First-principles data

PET-OMat-S (machine-learned potential) gives cubic Na9NTe3 in Pm-3m, #221 a K0 of 23 GPa.
HSE06 predicts that Na3Ag3Bi2 in R-3m has a lowest photon energy hν with α ≥ 10 μm⁻¹ of 1.215 eV, a R at 589 nm of 51.16 %, a refractive index at a wavelength of 589 nm of 4.494, an extinction coefficient k at 589 nm of 2.574, a refractive index at a wavelength of 193 nm of 0.866 and an extinction coefficient k at 193 nm of 1.564.
PBEsol+DMFT gives NbV2As in Cmcm a calculated band gap of 0.00 eV.
HSE06+BSE gives orthorhombic PbH3BrClF in Pnma, #62 an exciton binding energy (lowest direct state) of 2.692 eV.